DFT results

* Rh5FeHf6 in Cmmm: r2SCAN d_NN(Hf–Fe) 2.78 Å, d_NN(Hf–Rh) 2.79 Å
* ScAu2NiO6 in C2/c: HSE06 calculated bandgap E_g for a single spin orientation 2.66 eV
* Ag8GeTe6 in Pmn21: r2SCAN+rVV10 occupied Te 5s band centre relative to the VBM -11.35 eV, number of electrons in occupied 5p states per Te atom 4.6, occupied Te 5p band centre relative to the VBM -2.84 eV
* Tc2SrBa3N6 in P-3m1: r2SCAN formation energy from the elements -0.84 eV/atom
* Mn11ZnO16 in C222: r2SCAN+U energy above the ground-state hull 0.0 meV atom⁻¹, ρ 4.90 g/cc
* Mo2GeC in P63/mmc: r2SCAN 4d-projected local density of states at the Fermi level per eV per molybdenum atom 0.81, 4s-projected local density of states at the Fermi level per eV per germanium atom 0.031, 4p-projected local density of states at the Fermi level per eV per germanium atom 0.23, 2p-projected local density of states at the Fermi level per eV per carbon atom 0.11
* IrNi3Ca2Sb4 in P-4m2: r2SCAN 3d-projected local density of states at the Fermi level per eV per calcium atom 0.35, 3d-projected local density of states at the Fermi level per eV per nickel atom 0.69, 5d-projected local density of states at the Fermi level per eV per iridium atom 1.11, 5s-projected local density of states at the Fermi level per eV per antimony atom 0.072, 5p-projected local density of states at the Fermi level per eV per antimony atom 0.41
* C15H20BrNO3 in P21: r2SCAN+rVV10 electron DOS mass m_de 8.4 m_e, effective density of states in the conduction band at room temperature 6.1e+20 per cm³, energy separation between the two lowest conduction bands 0.00 eV, hole effective mass m_h* 11 m_e, density-of-states mass m_d* for holes 9.8 m_e, effective density of states in the valence band at room temperature 7.7e+20 per cm³